DFT results

Task: estimate the HSE06 result for an O atom (bonded to 2 Si at 1.62 to 1.64 Å with an angle of 132°; 3.4 Å from the defect's centre; 1.6 Å into the Si from the interface) at a Si dangling bond (backed by three Si, a model of the Pb1 centre) (charge 0; spin moment 1 μB; 1.1 Å into the Si from the interface) in a stack of Si(001)–SiO2 interface model 3 (remark: one small model of the interface).
Answer: ground-state IAO charge of O -0.91 e

Task: estimate the HSE06 result for an O atom (bonded to 1 H at 0.97 Å, 1 Si at 1.71 Å and 1 Hf at 2.17 Å; bonded to the added H; 1.4 Å into the amorphous SiO2 from the SiO2/HfO2 interface nearest the channel's lower face) at interstitial H (charge +1; 1.5 Å into the amorphous SiO2 from the SiO2/HfO2 interface nearest the channel's lower face) in a stack of HfO2/SiO2 gate stack on Si(110) (remark: one small model of the interface).
Answer: ground-state IAO charge of O -0.78 e